First-principles data

a thermal average over PBEsol's bands (fitted to HSE06's) gives rhombohedral KSmTe<sub>2</sub> in R-3m (carriers: both) a m*<sub>cond</sub> (electrons, HSE06 bands) of 0.503 mₑ and a valence-band conductivity effective mass based on HSE06 bands of 0.529 mₑ.

a thermal average over PBEsol's bands (fitted to HSE06's, with spin-orbit coupling) gives rhombohedral F<sub>4</sub>K<sub>3</sub>Tl in R3m (carriers: electrons) a m*<sub>cond</sub> (electrons, HSE06 bands) of 2.216 mₑ.

a thermal average over PBEsol's bands (fitted to HSE06's, with spin-orbit coupling) predicts that 2H-PbI2 in P-3m1 (carriers: electrons) has a m*<sub>cond</sub> (electrons, HSE06 bands) of 0.357 mₑ.

a thermal average over PBEsol's bands (fitted to HSE06's, with spin-orbit coupling) predicts that rhombohedral I<sub>2</sub>Pb<sub>2</sub>Te in R-3m (carriers: electrons) has a m*<sub>cond</sub> (electrons, HSE06 bands) of 0.190 mₑ.

a thermal average over PBEsol's bands (fitted to HSE06's) gives chalcopyrite copper gallium sulfide (carriers: electrons) a m*<sub>cond</sub> (electrons, HSE06 bands) of 0.210 mₑ.

a thermal average over PBEsol's bands (fitted to HSE06's) predicts that CsLuO2 in P63/mmc (carriers: electrons) has a m*<sub>cond</sub> (electrons, HSE06 bands) of 0.453 mₑ.

a thermal average over PBEsol's bands (fitted to HSE06's, with spin-orbit coupling) predicts that trigonal Ag<sub>2</sub>I<sub>2</sub>TeZn in P3m1 (carriers: electrons) has a m*<sub>cond</sub> (electrons, HSE06 bands) of 0.163 mₑ.

a thermal average over PBEsol's bands (fitted to HSE06's) gives tetragonal KMgP in P4/nmm (carriers: electrons) a m*<sub>cond</sub> (electrons, HSE06 bands) of 0.240 mₑ.

a thermal average over PBEsol's bands (fitted to HSE06's) predicts that RbTlS2 in I4/mcm (carriers: electrons) has a m*<sub>cond</sub> (electrons, HSE06 bands) of 0.353 mₑ.